When VNi (P2₁/m) (+1.6% uniaxial strain along [010]) is calculated with PBEsol (remark: without LO-TO splitting), the highest Γ-point phonon frequency is 291 cm⁻¹. When ordered Hg₀.₂₅Mg₀.₇₅Se (P4̄3m) is calculated with LDA, the hole eff. mass (directional harmonic avg.) is 0.328 m0.